tetragonal Ba2Sr4TiO8 (I4/mmm)
functional: PBEsol
remark: doubtful: the cell and its end members may not have kept one structure
E_mix (ref. Sr6TiO8 and Ba6TiO8, both Fm-3m): 28.80 meV/atom